Calculations on Ba2MnSe3 (Pnma, No. 62) with r2SCAN+rVV10 and HSE06 yield a highest polar longitudinal optical phonon frequency of 237 cm^-1.

With r2SCAN, we obtain for Nb5Ga4 (P63/mcm, No. 193) a Nb RMS displacement per axis at 298 K of 0.066 Å and a Ga RMS displacement per axis at 298 K of 0.072 Å.

With r2SCAN, we obtain for Ca2MnGaS5 (Cmc21, No. 36) (temperature: 600 K) a median free path of the heat carriers of 4.5 nm, a median group velocity v_g of the heat carriers of 2.1 km/s and a median lifetime of the phonons responsible for heat conduction of 2.1 ps.

With PBEsol with spin–orbit coupling, we obtain for half-Heusler MgPdSb a resistivity ρ at 300 K of 11.0 micro-ohm cm.

Calculations on Cu2HgSiSe2S2 (Fmm2, No. 42) with r2SCAN yield a shortest Si–S bond length of 2.15 Å, a shortest Cu–S bond length of 2.29 Å, a shortest Si–Se bond length of 2.30 Å and a shortest Hg–Se bond length of 2.63 Å.

With r2SCAN+U, we obtain for Ba2MnTeO6 (Fm-3m, No. 225) (temperature: 300 K) a 100 × F_cubic/F_harmonic at classical thermal displacements of 17, a four-phonon percentage of the total scattering rate of heat-carrying phonons of 13 and a coherence contribution to lattice thermal conductivity in percent of 3.

With HSE06 with spin–orbit coupling, we obtain for holes in thortveitite-type Ca2As2O7 (C2/m) a Seebeck coefficient at 900 K and a carrier concentration of 1e+18 cm⁻³ of 841 μV/K, a Seebeck coefficient at 900 K and a carrier concentration of 1e+19 cm⁻³ of 642 μV/K, a Seebeck coefficient at 900 K and a carrier concentration of 1e+20 cm⁻³ of 444 μV/K and a Seebeck coefficient at 900 K and a carrier concentration of 1e+21 cm⁻³ of 247 μV/K.

With r2SCAN+rVV10, we obtain for BaGe2As2 (P42mc, No. 105) (temperature: 600 K) an ω at 50% κ_ph accumulation of 27 cm^-1 and an ω at 90% κ_ph accumulation of 82 cm^-1.